| crystal | symmetry | system | functional | remark | initial-state P 2p core-level shift (CLS) in binding energy vs. pristine bulk, mean over 3 atoms 2.5 Å from the defect centre [eV] | initial-state Ga 2p core-level shift (CLS) in binding energy vs. pristine bulk, mean over 3 atoms 3.8 Å from the defect centre [eV] | initial-state Ga 2p core-level shift (CLS) in binding energy vs. pristine bulk, mean over 2 atoms 3.9 Å from the defect centre [eV] | initial-state Ga 2p core-level shift (CLS) in binding energy vs. pristine bulk, mean over 3 atoms 4.1 Å from the defect centre [eV] | initial-state P 2p core-level shift (CLS) in binding energy vs. pristine bulk, mean over 3 atoms 4.8 Å from the defect centre [eV] | initial-state P 2p core-level shift (CLS) in binding energy vs. pristine bulk, mean over 2 atoms 6.2 Å from the defect centre [eV] |
|---|---|---|---|---|---|---|---|---|---|---|
| zinc-blende GaP | F-43m | Si on Ga's site next to Te on P's site, charge 0 | r²SCAN | such values missed their lab check, which had only other elements; one k-point can split like atoms by about 0.3 eV | 0.06 | 0.14 | 0.08 | -0.15 | -0.05 | -0.12 |